DFT results

crystal  space group  method  result  experiment
BaInSn  P-6m2  r2SCAN  formation energy per atom -0.69 eV/atom  -
monoclinic Mn4CrO5(OH)5  Cm, #8  r2SCAN+rVV10  formation energy per atom -1.75 eV/atom  -
tetragonal Fe2MnSi (iron manganese silicide)  P4/mmm, #123  r2SCAN  magnetic moment 1.80 Bohr magnetons per atom  Fe2MnSi (L21, Fm-3m): saturation moment per atom = 0.44 μB (spontaneous magnetisation at 4.2 or 5 K)
trigonal NaCu2S2 (sodium copper sulfide)  P-3m1, #164  r2SCAN+rVV10  minimum principal-axis plasma energy ħω_p,min 1.57 eV; negative of the ratio of the real to the imaginary part of the permittivity at 633 nm 0.00  -